DFT results

formula	system	method	⟨r(Nb–O_carboxyl)⟩ [angstrom]	average Nb=O bond length [angstrom]	average Nb–O(hydroxide) bond length [angstrom]	mean Nb–O(aqua) distance [angstrom]	no. of H-bonds donated to outer H₂O	H-bond count with outer waters (solute as acceptor)
uncharged aqueous species [NbO(C2O4)(OH)(H2O)2]	octahedral, singlet, ligand bound by 2 carboxyl O; ligand, in any protonation state: oxalate	B3LYP-D4/C-PCM with 12 explicit outer waters	2.108	1.736	1.902	2.210	5	4